[r²SCAN] PdSrP2 (Cmcm, No. 63): wavelength (dip in reflectance) = 400 nm, reflectance (dip in reflectance) = 29 %
[r²SCAN] Cu2YNaP2 (P-3m1, No. 164): wavelength (dip in reflectance) = 420 nm, reflectance (dip in reflectance) = 31 %
[r²SCAN+rVV10] Y3LaSe4 (Pm-3m, No. 221): wavelength (dip in reflectance) = 390 nm, reflectance (dip in reflectance) = 6 %
[r²SCAN] SnAuSe2 (R-3m, No. 166): wavelength (dip in reflectance) = 610 nm, reflectance (dip in reflectance) = 42 %
[r²SCAN] AuPdSr6Ba2 (Fm-3m, No. 225): wavelength (dip in reflectance) = 460 nm, reflectance (dip in reflectance) = 42 %
[r²SCAN] AuGe5Se4 (I4/mmm, No. 139): wavelength (dip in reflectance) = 450 nm, reflectance (dip in reflectance) = 68 %
[r²SCAN] Nb4Ba3O12 (Im-3m, No. 229): wavelength (dip in reflectance) = 640 nm, reflectance (dip in reflectance) = 0.0 %
[r²SCAN] Ag3SiS4 (Pmn21): wavelength (dip in reflectance) = 730 nm, reflectance (dip in reflectance) = 7 %
[r²SCAN] Zn2CuCa (Cmcm, No. 63): wavelength (dip in reflectance) = 440 nm, reflectance (dip in reflectance) = 47 %
[r²SCAN+rVV10] Zr4CuTe8 (F-43m, No. 216): wavelength (dip in reflectance) = 470 nm, reflectance (dip in reflectance) = 24 %
[r²SCAN] Ga3Ir4ZrCa2 (P-4m2, No. 115): wavelength (dip in reflectance) = 450 nm, reflectance (dip in reflectance) = 43 %
[r²SCAN] AlRh5Ti4 (P4/mmm, No. 123): wavelength (dip in reflectance) = 510 nm, reflectance (dip in reflectance) = 46 %
[r²SCAN] AuAgLaCa (F-43m, No. 216): wavelength (dip in reflectance) = 500 nm, reflectance (dip in reflectance) = 35 %
[r²SCAN+rVV10] La8Ge3AsTe4 (R-3m, No. 166): wavelength (dip in reflectance) = 630 nm, reflectance (dip in reflectance) = 30 %
[r²SCAN] Zn2Pd2CaSr (P-3m1, No. 164): wavelength (dip in reflectance) = 740 nm, reflectance (dip in reflectance) = 54 %
[r²SCAN] AlGaHf4 (P4/mcc, No. 124): wavelength (dip in reflectance) = 580 nm, reflectance (dip in reflectance) = 42 %
[r²SCAN] MgNiAl (Pnma): wavelength (dip in reflectance) = 440 nm, reflectance (dip in reflectance) = 54 %
[r²SCAN] SnIn2ZnBa (I4mm, No. 107): wavelength (dip in reflectance) = 740 nm, reflectance (dip in reflectance) = 55 %
[r²SCAN] Zn6Mg2Sc (P6/mmm, No. 191): wavelength (dip in reflectance) = 480 nm, reflectance (dip in reflectance) = 61 %
[r²SCAN] SnPdBaSi2 (I4mm, No. 107): wavelength (dip in reflectance) = 670 nm, reflectance (dip in reflectance) = 49 %
[r²SCAN] Zn3Cu5 (P4/mmm, No. 123): wavelength (dip in reflectance) = 400 nm, reflectance (dip in reflectance) = 31 %
[r²SCAN] Ti9C2O4 (P-3c1, No. 165): wavelength (dip in reflectance) = 490 nm, reflectance (dip in reflectance) = 46 %
[r²SCAN] Mg3Ni (P42/mnm): wavelength (dip in reflectance) = 630 nm, reflectance (dip in reflectance) = 57 %
[r²SCAN] ZnTi3 (I4/mmm, No. 139): wavelength (dip in reflectance) = 460 nm, reflectance (dip in reflectance) = 53 %